DFT results

Q: What does r2SCAN meta-GGA give for an In atom (neighbours O at 2.01, 2.13, 2.25, 2.49 and 2.58 Å; nearest metal Ga at 3.13 Å; 2.06 Å from the defect) with the most spin in its sphere at an O vacancy (charge +1; the missing O was bonded to 3 In and 1 Zn; nearest metals In at 2.1 Å, In at 2.3 Å, In at 2.4 Å, Zn at 2.4 Å and Zn at 3.0 Å) in amorphous InGaZnO4 (remark: not checked against measurements; a learned potential made the glass; it may ionize in a larger cell; this method's Ga and In couplings were 30 to 70% too small in two measured radicals; the isotropic part lacks core polarization; this form is never the stable one in HSE06)?
A: The isotropic part of the ¹¹⁵In hyperfine tensor is 3158 MHz, the ¹¹⁵In HFCC (smallest-magnitude principal component) is 3100 MHz, the ¹¹⁵In hyperfine interaction along the principal axis of second-strongest coupling is 3104 MHz and the principal value of A(¹¹⁵In) with the largest magnitude is 3269 MHz.

Q: What does r2SCAN meta-GGA give for an In atom (neighbours O at 2.01, 2.07, 2.09, 2.13 and 2.61 Å; nearest metal In at 3.33 Å; 2.3 Å from the defect) at an O vacancy (charge +1; the missing O was bonded to 4 In; nearest metals In at 1.9 Å, In at 2.2 Å, In at 2.3 Å, In at 2.6 Å and In at 3.6 Å) in In2O3 in the amorphous phase (remark: not checked against measurements; a learned potential made the glass; it may ionize in a larger cell; this method's Ga and In couplings were 30 to 70% too small in two measured radicals; the isotropic part lacks core polarization; this form is never the stable one in HSE06)?
A: The isotropic part of the ¹¹⁵In hyperfine tensor is 142 MHz, the ¹¹⁵In HFCC (smallest-magnitude principal component) is 135 MHz, the ¹¹⁵In hyperfine interaction along the principal axis of second-strongest coupling is 137 MHz and the principal value of A(¹¹⁵In) with the largest magnitude is 154 MHz.